Simulation summary

crystal; space group; case; method; result
Zr3Ga; Pm-3m; on the lattice of Zr3Sn; r2SCAN; ρ(300 K) 44 μΩ cm
barium zinc silicide (BaZnSi3); I4mm; -; LDA; electronic DOS in a window of about ±0.2 eV centered on the Fermi energy 0.312 states/eV per atom